Task: estimate the rev-vdW-DF2 result for the reaction N2H4* → NH2NH* + H* on Ru(0001) precovered with 0.6 cymene per nm² (1.59 nm² cell, cymene: p-cymene) (remark: not checked against measurements).
Answer: energy change of the surface reaction, each species adsorbed on its own -0.78 eV

Q: What does RPBE//rev-vdW-DF2 give for the reaction SiH2Cl* → SiHCl* + H* on Ir(111) (remark: not checked against measurements)?
A: The energy change of the surface reaction, each species adsorbed on its own is -0.87 eV.

Task: estimate the rev-vdW-DF2 result for C2(ads) → 2 C(ads) on Mo(111) (remark: not checked against measurements).
Answer: energy change of the surface reaction, each species adsorbed on its own 0.78 eV

Q: What does optB88-vdW//rev-vdW-DF2 give for the reaction between adsorbed acetylacetonate and adsorbed atomic oxygen forming CH3C(O)CHC(CH2)O* and OH* on Rh(211) (acac: acetylacetonate) (remark: not checked against measurements)?
A: The energy change of the surface reaction, each species adsorbed on its own is -0.28 eV.

Task: estimate the r2SCAN+rVV10 result for the reaction Ru(C6H6)(chd) → Ru(C6H6)* + chd (Ru(C6H6)(chd) = (benzene)(1,3-cyclohexadiene)ruthenium) at a full inhibitor layer of acetic acid (bound by AcOH + OH* → C2H3O2* + H2O; 3.4 per nm²) on a-SiO2 (4.1 OH/nm²) (1.45 nm² cell) (remark: not checked against measurements; one patch of a glass that a learned potential made; the separated products may be too high; the slab has a lower form).
Answer: reaction energy from the separated reactants to the separated products 2.83 eV

Q: What does RPBE//rev-vdW-DF2 give for the reaction CH2NH2* → CHNH2* + H* on Si-terminated TiSi(210) (axes b < c < a) (remark: not checked against measurements)?
A: The energy change of the surface reaction, each species adsorbed on its own is 0.01 eV.

Task: estimate the r2SCAN+rVV10 result for the reaction Si-O + H2 → Si-H + H-O of one molecule with one Si-O bond in amorphous Si28B6P4O75 (BPSG, 3 B : 2 P : 14 Si) (at one 1.62 Å bond picked as typical, with the attacked Si bonded to 4 O, and the leaving O to 2 Si at an angle of 143° to the bond) (remark: this method missed its lab check on reaction energies; the glass is a bond-switching model).
Answer: ΔE_rxn (vs. free molecule + empty glass, negative = favourable) 1.32 eV

Q: What does RPBE//r2SCAN+rVV10 give for the etch step (*Si)SiF3 + F(g) → *Si• + SiF4(g) (F• breaking the last Si-Si back bond; once the site has reacted with 2 HF) on Si(100)-(2×1), with one H on each dimer atom (1.18 nm² cell) (remark: not checked against measurements)?
A: The reaction energy from the separated reactants to the separated products is -4.67 eV.

Q: What does r2SCAN+rVV10//rev-vdW-DF2 give for the reaction Ti(HN(CH3)2)(N(CH3)2)N* → Ti(N(CH3)2)N* + HN(CH3)2* on N/Ti-terminated TiN(100) (remark: this method puts whole depositions too far uphill)?
A: The energy change of the surface reaction, each species adsorbed on its own is 0.47 eV.

Task: estimate the r2SCAN+rVV10//rev-vdW-DF2 result for the dissociation of adsorbed CH3C into adsorbed CH2C and H on W(110) (remark: not checked against measurements).
Answer: energy change of the surface reaction, each species adsorbed on its own -0.20 eV

Task: estimate the RPBE//rev-vdW-DF2 result for bond scission in SiH3SiH2SiH2* giving SiH2SiH2* and SiH3* on C49-TiSi2(021) terminated by Si atoms (lattice constants a < c < b) (remark: not checked against measurements).
Answer: energy change of the surface reaction, each species adsorbed on its own -1.23 eV

Q: What does RPBE//rev-vdW-DF2 give for CHOH* dissociation to HCO* + H* on the CoAl(110) surface exposing both Al and Co (remark: not checked against measurements)?
A: The energy change of the surface reaction, each species adsorbed on its own is -0.99 eV.